Computed values

With DD-RSH-CAM, we obtain for the Na(In) defect in w-InN a distance from the Na atom to its nearest neighbour, N (charge 0) of 2.30 Å and a displacement of the Na atom from the lattice site (charge 0) of 0.03 Å.